Calculations on an O vacancy near the interface of HfO2 on Ge(001) (5.7 Å into the amorphous HfO2 from interface 1, the upper (001) face of Ge against HfO2, at a site bonded to 3 Hf, Fermi level at the VBM of Ge, against O2 molecules) with HISS (remark: one site in one model; a lower structure may be missing; not checked against measurements) yield a formation energy of the defect with charge q = +2 of 1.56 eV. Calculations on interstitial H near the interface of Al2SiO5 on GaN(0001) (2.8 Å into the amorphous Al2SiO5 from interface 2, the N face, (000-1), of GaN against Al2SiO5, bonded to 1 O at charge +1, bonded to 1 Al at charge -1, Fermi level at the VBM of GaN, against H2 molecules) with DFT-HSE06 (remark: one site in one model; not checked against measurements) yield a formation energy of the defect with charge q = 0 of 2.36 eV. With rev-vdW-DF2, we obtain for atomic H adsorbed on Si-terminated NbSi2(10-12) precovered with 5.2 I per nm² (1.53 nm² cell) (remark: this method missed its lab check on clean surfaces) an E_form (ref. H2(g)) of -0.24 eV and a ΔΔE_ads vs. clean surface (positive = weaker binding) of 0.21 eV. With rev-vdW-DF2, we obtain for SiH3SiH2* on Cl-precovered Mo(321), 7.2 Cl nm⁻² (slab cell with a surface area of 1.11 nm²) (remark: this method missed its lab check on clean surfaces; the layer rearranges into a higher form than its reference, and a lower one may exist; an adsorbate has partly split; an adsorbed state may be short-lived) a ΔE_f [SiH4(g)/H2(g) reference] of -1.73 eV and a ΔΔE_ads vs. clean surface (positive = weaker binding) of 1.64 eV. Calculations on Co(CO)2 adsorbed on Si-terminated CoSi2(111) precovered with 2.7 Co per nm² (1.12 nm² cell) with rev-vdW-DF2 (remark: this method missed its lab check on clean surfaces; the program warned about an electronic state) yield a formation energy referenced to solid Co and gas-phase CH4, H2O and H2 of 2.30 eV and a ΔΔE_ads vs. clean surface (positive = weaker binding) of 0.18 eV. Calculations on CH2CHC adsorbed on the Rh(100) surface with rev-vdW-DF2 (remark: this method missed its lab check) yield a ΔE_f [CH4(g)/H2(g) reference] of 2.30 eV. With DFT-HSE06, we obtain for near-interface Zn_Si in an a-SiO2/a-InGaZnO4 stack (0.5 Å into the amorphous SiO2 from interface 2, at a site bonded to 4 O, Fermi level at the VBM of amorphous InGaZnO4, against hcp Zn and Si) (remark: one site in one model; includes a wider rearrangement of the stack; a hybrid's energy for a metal is a doubtful reference; not checked against measurements) a formation energy of the defect with charge q = 0 of 7.55 eV. Calculations on CHOH on PF3/Ru(0001) at a precoverage of 2.9 PF3/nm² (slab cell with a surface area of 1.02 nm²) with r2SCAN+rVV10//rev-vdW-DF2 (remark: the same calculation in rev-vdW-DF2 missed its lab check on clean surfaces; an adsorbed state may be short-lived) yield an energy of formation from CH4(g), H2O(g) and H2(g) of 1.19 eV. Calculations on interstitial O near the interface of Al2O3 on cation-terminated In0.5Ga0.5As(001) (9.0 Å into the In0.5Ga0.5As from interface 2, the lower cation-terminated (001) face of In0.5Ga0.5As against Al2O3, bonded to 1 As + 1 Ga at charge 0, bonded to 2 Ga + 2 In at charge -2, Fermi level at the VBM of In0.5Ga0.5As, against O2 molecules) with DFT-HSE06 (remark: one site in one model; its depth differs with its charge; not checked against measurements) yield a formation energy of the defect with charge q = -2 of 1.18 eV. Calculations on atomic H adsorbed on Si-terminated MnP-type RhSi(011) (axes b < a < c) precovered with 4.4 CH2CHCH2 per nm² (slab cell with a surface area of 1.58 nm²) with rev-vdW-DF2 (remark: this method missed its lab check on clean surfaces) yield an E_form (ref. H2(g)) of -0.41 eV and a ΔΔE_ads vs. clean surface (positive = weaker binding) of -0.12 eV. With DFT-HSE06, we obtain for interstitial O near the interface of amorphous Al2O3 on amorphous In3GaZn2O8 (2.5 Å into the amorphous In3GaZn2O8 from interface 2, bonded to 1 Ga + 2 In + 1 Zn at charge +1, bonded to 3 In + 1 Zn at charge -2, Fermi level at the VBM of amorphous In3GaZn2O8, against O2 molecules) (remark: one site in one model; not checked against measurements) a formation energy of the defect with charge q = 0 of 1.07 eV and a formation energy of the defect with charge q = -2 of 4.96 eV. With RPBE//rev-vdW-DF2, we obtain for RuCl(CO)2 adsorbed on the Al/Ru-terminated RuAl(110) surface (remark: the same calculation in rev-vdW-DF2 missed its lab check) an E_form (ref. Ru(s), CH4(g), H2O(g), HCl(g), H2(g)) of 2.52 eV. With RPBE//rev-vdW-DF2, we obtain for CH3C(C)(O)O adsorbed on the Ir(100) surface (remark: the same calculation in rev-vdW-DF2 missed its lab check) an energy of formation from CH4(g), H2O(g) and H2(g) of 5.13 eV. With DFT-HSE06, we obtain for substitutional F on the O site in amorphous Ga-Zn-O (Ga:Zn = 1:1) (O position with first-shell Ga at 1.84, 1.89 Å and Zn at 1.91 Å in the undefected host, E_F at the CB minimum, (1/2)F2 and (1/2)O2 as energy references) (remark: a learned potential made the glass; not checked against measurements; one site in one model; includes a lasting rearrangement of the glass) a formation energy at charge +1 of -0.08 eV. Calculations on Al(hfac)I adsorbed on Al/Cu-terminated η2-CuAl(001) (axes b < c < a) (hfac: hexafluoroacetylacetonate) with rev-vdW-DF2 (remark: this method missed its lab check) yield a formation energy w.r.t. solid Al and HI, H2O, CH4, HF and H2 gases of 4.22 eV. Calculations on indium interstitial close to the amorphous Al2O3/amorphous InGa3Zn2O8 interface (1.7 Å into the amorphous InGa3Zn2O8 from interface 1, bonded to 5 O at charge +3, bonded to 3 O + 1 Zn at charge +1, Fermi level at the VBM of amorphous InGa3Zn2O8, against tetragonal In) with DFT-r2SCAN (remark: one site in one model; not converged with the cell's size; not checked against measurements) yield a formation energy of the defect with charge q = +2 of -2.37 eV.